When Ta-terminated TaN(0001) (ε-TaN structure) covered by Ni(111) is calculated with r2SCAN+rVV10, the ideal work of separation is 5.57 J/m², the work of adhesion (limited to the metal's work of cohesion) is 4.94 J/m², the wetting angle is 0 ° and the interface spacing is 1.87 angstrom.
We ran r2SCAN+rVV10 on hexagonal CdS(10-10) with a monoclinic XeF4(100) overlayer and found that its ideal work of separation is 0.440 J/m², its shortest interatomic distance across the interface is 2.27 angstrom and its interface dipole (ID) is 0.607 eV.
We ran r2SCAN+rVV10 on trigonal CaZn2P2(10-11) with a tetragonal Pd4Se(100) overlayer (remark: this method failed a lab check: work of separation) and found that its ideal work of separation is 2.16 J/m².
We ran r2SCAN+rVV10 on Fm-3m NaCl(100) on R-3m NaLuS2(10-14) and found that its ideal work of separation is 0.772 J/m², its shortest interatomic distance across the interface is 2.74 angstrom and its interface dipole (ID) is -0.931 eV.
We ran r2SCAN+rVV10 on hexagonal Hf(10-11) with a cubic NbO(100) overlayer and found that its ideal work of separation is 4.34 J/m², its shortest interatomic distance across the interface is 2.32 angstrom and its contact potential difference Φ(film) − Φ(substrate) is -0.654 eV.
We ran r2SCAN+rVV10 on β-TeO3(12-32) with a TiO2(110) [P42/mnm] overlayer and found that its ideal work of separation is 0.460 J/m², its shortest interatomic distance across the interface is 1.86 angstrom and its interface dipole (ID) is -1.75 eV.
When matlockite-type NdOCl(001) with a tetragonal LaOCl(001) overlayer is calculated with r2SCAN+rVV10, the ideal work of separation is 0.748 J/m², the shortest interatomic distance across the interface is 3.15 angstrom and the interface dipole (ID) is -0.203 eV.
When tetragonal InGaP2(100) [zincblende (110)] with a D019 Ti3Al(0001) overlayer is calculated with r2SCAN+rVV10 (remark: this method failed a lab check: work of separation), the ideal work of separation is 2.63 J/m².
We ran r2SCAN+rVV10 on Pm-3m Ca3BiN(100) on C2/c LiTa3O8(010) and found that its ideal work of separation is 2.45 J/m², its shortest interatomic distance across the interface is 1.88 angstrom and its interface dipole (ID) is -2.14 eV.
We ran r2SCAN+rVV10 on cubic BP(110) with a cubic LaTe(100) overlayer, lattice match 2 (remark: this method failed a lab check: work of separation) and found that its ideal work of separation is 1.36 J/m².
We ran r2SCAN+rVV10 on hexagonal CaAgAs(10-10) with a P-Ti3AlC(100) overlayer (remark: this method failed a lab check: work of separation) and found that its ideal work of separation is 2.42 J/m².
When cubic FeCo(110) with a Cu3Au-type NbIr3(110) overlayer is calculated with r2SCAN+rVV10, the ideal work of separation is 5.37 J/m², the shortest interatomic distance across the interface is 2.46 angstrom and the contact potential difference Φ(film) − Φ(substrate) is -0.438 eV.
We ran r2SCAN+rVV10 on hexagonal Ti(0001) with an orthorhombic NiSi(111) overlayer, lattice match 3 and found that its ideal work of separation is 4.36 J/m², its shortest interatomic distance across the interface is 2.34 angstrom and its contact potential difference Φ(film) − Φ(substrate) is 0.162 eV.
We ran r2SCAN+rVV10 on fcc Cu(100) with a cubic V3Sn(100) overlayer and found that its ideal work of separation is 3.20 J/m², its shortest interatomic distance across the interface is 2.51 angstrom and its contact potential difference Φ(film) − Φ(substrate) is -0.130 eV.
We ran r2SCAN+rVV10 on rhombohedral Bi2Te2Se(0001) with a hexagonal Zr(0001) overlayer (remark: this method failed a lab check: work of separation) and found that its ideal work of separation is 2.00 J/m².
We ran r2SCAN+rVV10 on bcc Cs(100) with a body-centered cubic Ta(110) overlayer, lattice match 4 and found that its ideal work of separation is 1.08 J/m², its shortest interatomic distance across the interface is 3.58 angstrom and its contact potential difference Φ(film) − Φ(substrate) is 2.95 eV.
When P63/mmc NbSe2(0001) on I-43d Bi4Si3O12(110) is calculated with r2SCAN+rVV10 (remark: this method failed a lab check: work of separation), the ideal work of separation is 0.301 J/m².
When cubic Ge(111) with a M'-type GdTaO4(010) overlayer is calculated with r2SCAN+rVV10, the ideal work of separation is 0.731 J/m², the shortest interatomic distance across the interface is 2.05 angstrom and the interface dipole (ID) is -0.804 eV.
We ran r2SCAN+rVV10 on tetragonal Ba2SnO4(001) with a tetragonal Ag2BaGeS4(001) overlayer and found that its ideal work of separation is 0.437 J/m², its shortest interatomic distance across the interface is 2.24 angstrom and its interface dipole (ID) is 1.78 eV.
When hexagonal Ru(10-10) with a hexagonal Ti(10-11) overlayer is calculated with r2SCAN+rVV10, the ideal work of separation is 6.09 J/m², the shortest interatomic distance across the interface is 2.42 angstrom and the contact potential difference Φ(film) − Φ(substrate) is -0.671 eV.
We ran r2SCAN+rVV10 on cubic LaP(100) with a body-centered cubic V(110) overlayer, lattice match 2 (remark: this method failed a lab check: work of separation) and found that its ideal work of separation is 2.83 J/m².
We ran r2SCAN+rVV10 on tetragonal ZnF2(110) with a rhombohedral NiS(02-21) overlayer (remark: this method failed a lab check: work of separation) and found that its ideal work of separation is 0.406 J/m².
When P63mc GaN(11-20) on Fd-3m Si(110), fit 2 is calculated with r2SCAN+rVV10, the ideal work of separation is 2.65 J/m², the shortest interatomic distance across the interface is 1.78 angstrom and the interface dipole (ID) is -0.619 eV.
When rhombohedral Al2O3(01-12) with a cubic YN(100) overlayer is calculated with r2SCAN+rVV10, the ideal work of separation is 3.00 J/m², the shortest interatomic distance across the interface is 2.04 angstrom and the interface dipole (ID) is -1.50 eV.